Simulation summary

GeCu2O4 (Fddd), +2% biaxial strain in the (110) plane by CHGNet 0.3.0 (machine-learned potential) -> E_strained − E_unstrained 1.680 meV atom⁻¹, avg. in-plane stress (+ = tension) 1.179 GPa
magnesium cadmium zinc sulfide (Mg₂CdZn₃S₆) (P3m1) by r²SCAN -> E_form -1.17 eV atom⁻¹
IrSF (P3m1), at 6 GPa by PBEsol+D3(BJ)-ATM+SOC -> min. optical phonon freq. at Γ (imag. as negative) 268.8 cm-1
Ag2ZnIn (I-4m2) by GGA-PBEsol -> orientationally averaged ρλ figure of merit 10.57 10⁻¹⁶ Ω m², product of resistivity and electron mean free path in the ab plane 10.06 10⁻¹⁶ Ω m², ρ_0λ along c 11.79 10⁻¹⁶ Ω m², Poisson's ratio from the Hill-averaged bulk and shear moduli 0.398, polycrystalline longitudinal sound velocity 3.542 km/s, transverse wave speed c_T in a polycrystalline solid 1.457 km/s
strontium zinc oxide (Sr₂ZnO₃) (Immm) by GGA-PBEsol -> cell volume per atom 14.7 Å³/atom
lanthanum iron fluoride (LaFeF₆) (Fm-3m), (110) biaxial strain, ε = +1.6% by r²SCAN -> largest on-site spin moment 4.199 μB, E_strained − E_unstrained 3.574 meV atom⁻¹, avg. in-plane stress (+ = tension) 1.805 GPa
VWIrPt intermetallic (Pmmm), at the lattice parameters of VWIrNi by MS0 -> DOS near E_F (about ±0.2 eV) 0.445 states/eV per atom, avg. Fermi velocity v_F 6.534 10⁵ m/s
Nb3Ni2 (I4/mmm), on the lattice of Nb3Pd2 by r²SCAN -> DOS near E_F (about ±0.2 eV) 1.004 states/eV per atom